When a rhodium atom occupying a gallium lattice site (Rh$_{Ga}$) in gallium antimonide (atoms exchanged with reservoirs of the pure elements) is calculated with hybrid DFT (HSE06) (remark: an unsure finite-size correction; a hybrid suits this metal reservoir poorly; not checked against measurements), the formation energy in the -1 charge state with the Fermi level at the valence band maximum is 1.58 eV.